Simulation summary

When chalcopyrite CuAlS$_2$ (space group I$\bar{4}$2d, tetragonal) is calculated with r2SCAN meta-GGA, the fraction of the positive contribution to thermal expansion canceled by modes with negative Grüneisen parameters at 300 K (r2SCAN) is 1 % and the orientationally averaged coefficient of linear thermal expansion α$_L$ at 300 K from fully quasiharmonic r²SCAN calculations is 8.6 10⁻⁶/K.
We ran TASK on stannite-type ZnCu$_2$GeS$_4$ and found that its calculated smallest vertical gap minus fundamental gap at the TASK level is 0.00 eV.
We ran Boltzmann equation in PET-OMat, on a structure that the potential relaxed and DFT didn't on neodymium ferroborate (NdFe3(BO3)4) (space group R32, No. 155) (temperature: 300) (remark: without scattering by spins) and found that its b-axis lattice thermal conductivity at 300 K (machine-learned interatomic potential, phonon BTE) is 3.79 W/(m·K) and its lattice thermal conductivity along [001] at 300 K obtained by solving the BTE with MLIP force constants is 4.81 W/(m·K).
We ran DFT (PBEsol) on hexagonal CoIn (space group P6/mmm, hexagonal) and found that its V/N is 16.8 Å3/atom.
We ran Meep, on r2SCAN+D4 on hexagonal LaHg$_2$ (space group P6/mmm, hexagonal) and found that its polarization extinction ratio (PER) of the wire grid at 193 nm is 3.9 dB and its optical transmission through the wire-grid polarizer (WGP) at 193 nm is 18 %.
When tetragonal Y$_4$HfN$_4$ (space group I4/m, tetragonal) is calculated with r2SCAN meta-GGA, the ρ is 6.93 g/cm^3, the signed distance to the hull of all other phases (positive above) is 82 meV atom⁻¹, the E$_{coh}$ is 6.35 eV per atom and the density of states at the Fermi level is 0.41 per eV per atom.
We ran r2SCAN+rVV10 on LiCa3Te4 (space group Pm-3m) and found that its transport spin polarization (negative if minority spins dominate) is -58 %, its rms group velocity of electrons at the Fermi energy is 2.88 10⁵ m/s, its minimum plasma frequency over all directions is 1.93 eV, its resistivity scaling figure of merit ρ$_0$ × λ is 40.3 10⁻¹⁶ Ω m², its ρλ along the best axis is 40.3 10⁻¹⁶ Ω m² and its ρ × λ (worst-case axis) is 40.3 10⁻¹⁶ Ω m².
When MgZn4Te5 (space group P3m1) is calculated with r2SCAN+rVV10 with independent particles and G0W0's gap, where absorption reaches 1 per μm, the absorption onset (α = 1 μm⁻¹) is 2.75 eV.
When monoclinic Li$_2$Cd$_5$ (space group C2/c, monoclinic) is calculated with r2SCAN meta-GGA, the ρ is 7.00 g/cm^3, the signed distance to the hull of all other phases (positive above) is 22 meV atom⁻¹, the E$_{coh}$ is 1.40 eV per atom and the density of states at the Fermi level is 0.26 per eV per atom.
When tetragonal TaMoN (space group P4/nmm, tetragonal) is calculated with Eliashberg theory (on r2SCAN's linear response, with PBEsol's spin-orbit correction), the Sommerfeld coefficient γ (r2SCAN, SOC-corrected where applicable) is 2.14 mJ/(mol K²), the anisotropic Eliashberg T$_c$ (r2SCAN, with any spin-orbit correction) is 5.2 K, the λ is 0.40, the isotropic Eliashberg T$_c$ (r2SCAN, SOC-corrected where applicable) is 0.4 K, the r2SCAN Fermi-surface spread of the superconducting gap Δ$_k$, including any spin-orbit correction is 248 % and the clean-limit London penetration depth (r2SCAN, with any spin-orbit correction) is 43 nm.
We ran r2SCAN0 on monoclinic AgSbSiO$_5$ (space group C2/c, monoclinic) and found that its formation energy per atom is -1.87 eV per atom.
We ran r2SCAN+rVV10 on orthorhombic Y$_3$InTe$_2$ (010) (space group Immm, orthorhombic) and found that its E$_{vac}$ − E$_F$ is 3.57 eV.
We ran r2SCAN meta-GGA on monoclinic Sr$_2$Sn$_3$O$_8$ (space group C2/m, monoclinic) and found that its G is 46 GPa and its Young's modulus E is 122 GPa.
We ran r2SCAN+rVV10 on the (02-21) surface of AgTaWO6 (space group R3) and found that its surface energy σ is 1.10 J/m2.
When Ag2MgSiTe4 (space group I-4) (temperature: 300) is calculated with r2SCAN+rVV10, the lattice thermal conductivity along [001] at 300 K obtained by solving the BTE with r2SCAN force constants is 0.76 W/(m·K).
We ran a photodiode's simulation (drift-diffusion, with HSE06's gap and AMSET on r2SCAN's bands) on monoclinic ScGaO$_3$ (space group C2/m, monoclinic) (wavelength: 193, thickness: 2000, diameter: 50, bias: 3, gap: HSE06, bands: semilocal) and found that its photodetector bandwidth is 7.24 GHz, its QE (λ = 193 nm) is 100 %, its bandwidth-efficiency product is 7.24 GHz and its saturation photocurrent per unit area is 706.1 A/cm².
When Er4SiTe3 (space group Cmmm) is calculated with r2SCAN+rVV10, the formation energy per atom is -1.42 eV per atom.
We ran r2SCAN meta-GGA on Pr3TiSb5 (space group P63/mcm) (remark: without scattering by electrons; metallic, and in good metals electrons carry most of the heat; the lattice part leaves out scattering by electrons, so may be too high) and found that its κ$_e$ (Wiedemann–Franz, 300 K) is 14.00 W/(m·K), its a-axis lattice thermal conductivity at 300 K (r2SCAN, phonon BTE) is 1.56 W/(m·K), its κ$_{ph}$(300 K) parallel to b from the Peierls–Boltzmann equation at the r²SCAN level is 1.56 W/(m·K), its lattice thermal conductivity along [001] at 300 K obtained by solving the BTE with r2SCAN force constants is 2.25 W/(m·K), its mean κ$_{lat}$ at 300 K with no phonon–isotope scattering (r2SCAN phonon BTE) is 1.81 W/(m·K) and its LTC in the direction of easiest heat flow at 300 K from the phonon Boltzmann equation at the r2SCAN level is 2.25 W/(m·K).
When rhombohedral TaBSe (space group R$\bar{3}$m, rhombohedral) is calculated with r2SCAN+rVV10, the V/N is 15.0 Å3/atom.
We ran HSE06 hybrid DFT on tetragonal Ca$_3$Ga$_2$Ge$_2$SiO$_{12}$ (space group I4$_1$/acd, tetragonal) and found that its calculated energy band gap is 5.30 eV.
When tetragonal AgZn$_2$AlTe$_4$ (space group I$\bar{4}$2m, tetragonal) is calculated with HSE06+D3, the magnetic moment per atom is 0.00 μB per atom.
We ran r2SCAN+rVV10 on orthorhombic ordered Mg$_{0.75}$Zn$_{0.25}$Se (space group Pmn2$_1$, orthorhombic) (temperature: 300) and found that its lattice thermal conductivity along [001] at 300 K obtained by solving the BTE with r2SCAN force constants is 12.04 W/(m·K).
We ran r2SCAN meta-GGA on Rh2In3 (space group P-3m1) and found that its V/N is 19.2 Å3/atom.
When tetragonal LaTcSi (space group P4/nmm, tetragonal) is calculated with r2SCAN meta-GGA, the formation energy per atom is -0.63 eV per atom.